{"compound": "MgAl2GeN4", "space_group": "I-42m", "system": "+1.5% biaxial strain in the (100) plane", "method": "DFT (PBEsol)", "theoretical band-gap energy [eV]": 3.08}
{"compound": "CdZn5S4Se2", "space_group": "P3m1, No. 156", "system": "+4.5% shear deformation between [0001] and [11-20]", "method": "DFT (PBEsol)", "energy difference ΔE with respect to the unstrained lattice [meV per atom]": 3.145, "shearing stress (τ) [GPa]": 1.056}
{"compound": "open-framework Si (Si24)", "space_group": "Cmcm", "system": "-1% biaxial strain in the (010) plane", "method": "r2SCAN meta-GGA", "lowest optical-branch frequency at the BZ center (negative for an imaginary mode) [cm-1]": 55.85}
{"compound": "Cs2PbBr2ClI", "space_group": "I4mm", "method": "r2SCAN meta-GGA", "volume [A^3/atom]": 46.2}